First-principles data

When a surface Ir atom (bonded to H and 9 Ir; 1.2 Å below the adsorbate-free surface's top heavy atom) beside reacted B2H6 (split into B2H4 (on Ir and O) and 2 × H (on Ir)) on Ir(111)-(2×2) with 0.25 ML of O in fcc sites (θ = 0.98 nm⁻²) is calculated with r2SCAN ΔSCF on r2SCAN+rVV10 geometries (remark: its lab check passed, but had no case like this; other products may be lower), the Ir 4f7/2 BE (vs. EF, one-point calibration to experiment) is 60.41 eV, the Ir 4f7/2 binding energy shift relative to the substrate peak is -0.40 eV, the initial-state contribution to the Ir 4f7/2 core-level shift relative to the substrate peak is -0.57 eV and the relaxation contribution to the Ir 4f7/2 chemical shift with respect to the substrate peak is 0.17 eV.